Simulation summary

compound, space group, theory, longest S bond length in the first coordination shell [Å]
BaS₂, Immm, hybrid DFT (HSE06), 2.091